First-principles data

We ran r²SCAN on Ag4SiSe4 (Cm) and found that its Ag 4d orbital occupancy per atom is 9.9, its centre of gravity of the occupied Ag 4d states with respect to the top of the valence band is -3.75 eV, its Si 3p orbital occupancy per atom is 2.3, its Se 4p orbital occupancy per atom is 4.7 and its centre of gravity of the occupied Se 4p states with respect to the top of the valence band is -2.92 eV.

We ran r²SCAN on SrPd12P6 (R-3m, #166) and found that its Pd 4d orbital occupancy per atom is 9.1, its occupied Pd 4d band center relative to the Fermi level is -3.73 eV, its P 3p orbital occupancy per atom is 3.6 and its occupied P 3p band center relative to the Fermi level is -5.13 eV.

When La5PdGa4 (P4/mmm) is calculated with r²SCAN, the Ga 4s orbital occupancy per atom is 1.2, the occupied Ga 4s band center relative to the Fermi level is -5.94 eV, the Ga 4p orbital occupancy per atom is 1.9 and the occupied Ga 4p band center relative to the Fermi level is -1.48 eV.

When SrTeO4 (C2/c, #15) is calculated with r²SCAN, the Te 5s orbital occupancy per atom is 0.7, the centre of gravity of the occupied Te 5s states with respect to the top of the valence band is -9.40 eV, the Te 5p orbital occupancy per atom is 1.3, the centre of gravity of the occupied Te 5p states with respect to the top of the valence band is -5.20 eV, the O 2p orbital occupancy per atom is 5.1 and the centre of gravity of the occupied O 2p states with respect to the top of the valence band is -2.27 eV.

We ran r²SCAN+rVV10 on CuCrSnTe4 (Imma, #74) and found that its Cu 3d orbital occupancy per atom is 9.8, its occupied Cu 3d band center relative to the Fermi level is -2.39 eV, its Cr 3d orbital occupancy per atom is 4.8, its occupied Cr 3d band center relative to the Fermi level is -2.24 eV, its Sn 5s orbital occupancy per atom is 1.5 and its occupied Sn 5s band center relative to the Fermi level is -7.59 eV.

We ran r²SCAN on La3IrIn (P21/m) and found that its La 5d orbital occupancy per atom is 2.1, its occupied La 5d band center relative to the Fermi level is -1.86 eV, its La 4f orbital occupancy per atom is 0.2, its occupied La 4f band center relative to the Fermi level is -1.77 eV, its Ir 5d orbital occupancy per atom is 7.9 and its occupied Ir 5d band center relative to the Fermi level is -2.81 eV.

When Ba2Ho(BO3)2Cl (P21/m, #11) is calculated with r²SCAN, the Ba 5p orbital occupancy per atom is 5.9, the centre of gravity of the occupied Ba 5p states with respect to the top of the valence band is -10.80 eV, the Ho 5d orbital occupancy per atom is 1.2, the centre of gravity of the occupied Ho 5d states with respect to the top of the valence band is -3.30 eV, the B 2p orbital occupancy per atom is 1.1 and the centre of gravity of the occupied B 2p states with respect to the top of the valence band is -4.05 eV.

We ran r²SCAN on Mg6PdZn (I4/mmm) and found that its Pd 4d orbital occupancy per atom is 9.7, its occupied Pd 4d band center relative to the Fermi level is -3.35 eV, its Zn 3d orbital occupancy per atom is 10 and its occupied Zn 3d band center relative to the Fermi level is -7.77 eV.

When Y2O2(CN2) (P63/mmc, #194) is calculated with r²SCAN, the Y 4d orbital occupancy per atom is 1.2, the centre of gravity of the occupied Y 4d states with respect to the top of the valence band is -2.82 eV, the C 2p orbital occupancy per atom is 1.9, the centre of gravity of the occupied C 2p states with respect to the top of the valence band is -4.53 eV, the O 2p orbital occupancy per atom is 4.9 and the centre of gravity of the occupied O 2p states with respect to the top of the valence band is -2.08 eV.

We ran r²SCAN on FePd2Pt9 (P4/mmm, #123) and found that its Fe 3d orbital occupancy per atom is 6.3, its occupied Fe 3d band center relative to the Fermi level is -4.15 eV, its Pd 4d orbital occupancy per atom is 9.3, its occupied Pd 4d band center relative to the Fermi level is -2.77 eV, its Pt 5d orbital occupancy per atom is 8.9 and its occupied Pt 5d band center relative to the Fermi level is -3.42 eV.

When Bi(SeO3)Cl (P212121, #19) is calculated with r²SCAN, the Cl 3p orbital occupancy per atom is 5.5, the centre of gravity of the occupied Cl 3p states with respect to the top of the valence band is -1.53 eV, the O 2p orbital occupancy per atom is 4.9 and the centre of gravity of the occupied O 2p states with respect to the top of the valence band is -2.52 eV.

When Ge3As2Te6 (R3m, #160) is calculated with r²SCAN+rVV10, the Ge 4s orbital occupancy per atom is 1.8, the occupied Ge 4s band center relative to the Fermi level is -7.78 eV, the Ge 4p orbital occupancy per atom is 2.3, the occupied Ge 4p band center relative to the Fermi level is -4.03 eV, the As 4s orbital occupancy per atom is 1.9 and the occupied As 4s band center relative to the Fermi level is -11.12 eV.